DFT results

[r²SCAN+rVV10] Cs3ThBr7 (Cm): cesium 5p occupation number per atom = 6.0, Cs 5p-band center vs. VBM (occupied states) = -7.04 eV, thorium 6d occupation number per atom = 2.1, thorium 5f occupation number per atom = 0.6, Th 5f-band center vs. VBM (occupied states) = -1.37 eV, bromine 4p occupation number per atom = 5.5
[DFT-r2SCAN] La2O (P4/mmm): lanthanum 5d occupation number per atom = 2.0, DOS-weighted average of E − EF over occupied La 5d states = -1.47 eV, lanthanum 4f occupation number per atom = 0.2, DOS-weighted average of E − EF over occupied La 4f states = -2.05 eV, oxygen 2p occupation number per atom = 4.7, DOS-weighted average of E − EF over occupied O 2p states = -4.85 eV
[DFT-r2SCAN] Sc3ZnGa3Ge2 (P-62m, #189): gallium 4p occupation number per atom = 2.5, DOS-weighted average of E − EF over occupied Ga 4p states = -4.05 eV, germanium 4s occupation number per atom = 1.3, DOS-weighted average of E − EF over occupied Ge 4s states = -9.30 eV, germanium 4p occupation number per atom = 3.1, DOS-weighted average of E − EF over occupied Ge 4p states = -3.48 eV
[r²SCAN+U] SrCaMn2O6 (Pmc21): manganese 3d occupation number per atom = 4.8, Mn 3d-band center vs. VBM (occupied states) = -4.06 eV, oxygen 2p occupation number per atom = 5.1, O 2p-band center vs. VBM (occupied states) = -2.31 eV
[DFT-r2SCAN] Ba2Ag5Ga3 (P-4m2, #115): barium 5p occupation number per atom = 6.0, DOS-weighted average of E − EF over occupied Ba 5p states = -13.79 eV, silver 4d occupation number per atom = 9.9, DOS-weighted average of E − EF over occupied Ag 4d states = -4.90 eV, gallium 4s occupation number per atom = 1.3, DOS-weighted average of E − EF over occupied Ga 4s states = -6.24 eV
[r²SCAN+rVV10] C10H10Cl2N2OS (P-1, #2): carbon 2p occupation number per atom = 2.7, C 2p-band center vs. VBM (occupied states) = -5.39 eV, hydrogen 1s occupation number per atom = 0.6, H 1s-band center vs. VBM (occupied states) = -6.32 eV, oxygen 2p occupation number per atom = 4.6, O 2p-band center vs. VBM (occupied states) = -4.07 eV
[DFT-r2SCAN] Ag5ZnGa6 (C2/m, #12): silver 4d occupation number per atom = 9.8, DOS-weighted average of E − EF over occupied Ag 4d states = -5.36 eV, zinc 3d occupation number per atom = 10, DOS-weighted average of E − EF over occupied Zn 3d states = -7.80 eV, gallium 4s occupation number per atom = 1.3, DOS-weighted average of E − EF over occupied Ga 4s states = -5.99 eV
[DFT-r2SCAN] Sc2Pt4ZnSi3 (P-4m2, #115): scandium 3d occupation number per atom = 1.8, DOS-weighted average of E − EF over occupied Sc 3d states = -2.28 eV, platinum 5d occupation number per atom = 9.0, DOS-weighted average of E − EF over occupied Pt 5d states = -4.59 eV, zinc 3d occupation number per atom = 9.9, DOS-weighted average of E − EF over occupied Zn 3d states = -7.57 eV